Computed values

Mn2CoCuSb2 [P-4m2, no. 115] ((100) plane strained biaxially by -1.5%) was studied in revPBE, where its total magnetic moment per atom equals 1.33 μB per atom.

Within DFT-PBEsol, La3Ta2N3O4 [I-4m2, no. 119] is found to have a mean atomic volume of 13.9 Å³/atom.